DFT results

Calculations on Tc_Al in α-Al2O3 (charge 0, spin 1, about C1 symmetry, nucleus: Al with 6 O at 1.85 to 1.99 Å, 3.53 Å from the atom with the most spin) with DD-PBE0 on HSE06 geometries yield a ²⁷Al quadrupolar coupling constant of -3.87 MHz and an atomic spin population (Voronoi partitioning) of 0.004 electrons.
Calculations on the Li_Al–H_i complex in AlN (charge 0, spin 1/2, about Cs symmetry, nucleus: Al with 4 N at 1.87 to 1.89 Å, 1.89 Å from the atom with the most spin, mean of 2 alike) with r2SCAN on HSE06 geometries yield a ²⁷Al quadrupolar coupling constant of 3.40 MHz and an atomic spin population (Voronoi partitioning) of -0.004 electrons.